First-principles data

compound, symmetry, system, functional, remark, result
V2RhPd2 intermetallic, "I4/mmm, tetragonal", "(110) surface plane, 5.7 Å thick", HSE, -, workfunction 4.52 eV
NaBi2NbO6 (sodium bismuth niobium oxide), "P2_1/c, monoclinic", -, r2SCAN+D3(BJ)-ATM, -, formation energy -2.01 eV/atom
Ti2Mo3Si3, Ibam, -, GGA-PBEsol, without LO-TO splitting, ω_max(Γ) 475 cm^-1
BaYF5 (barium yttrium fluoride), "P4/mmm, tetragonal", "Gd_Y, site fraction 1/4", TASK, -, total magnetization of the cell 7 μ_B; max. atomic spin moment m_s 6.754 μ_B
In3AsS3, "Cm, monoclinic", -, GGA-PBEsol, doubtful: the gap is so narrow that the bands may be inverted, harmonic mean of the directional hole effective masses 0.637 m_e
Ba3SrO3 (barium strontium oxide), "R3m, rhombohedral", -, GGA-PBEsol, doubtful: the gap is so narrow that the bands may be inverted, electron effective mass m* 0.28 m_e
InBiS (indium bismuth sulfide), -, atomically thin sheet, r²SCAN, -, valence band maximum below the vacuum level 5.00 eV
LiTaCoGa intermetallic, "F-43m, cubic", "(110) surface plane, 4.1 Å thick", MACE-MPA-0 (machine-learned potential), -, E_surf 1.68 J m-2